Computed values

Ba4CuInBi4 (Pnma, No. 62) by r2SCAN -> total magnetic moment per atom 0.00 μB/atom